Simulation summary

Crystal; System; Functional; Remark; Quadrupole coupling C_Q of ¹⁷O [MHz]
a-InGaZnO₄ (low density, 5.24 g/cc); O atom (bonded to 2 In and 1 Ga at 1.95 to 2.16 Å), melt-quench model no. 7, without defects; LAK on r2SCAN geometries; "such values missed their lab check; a learned potential made the glass"; 4.61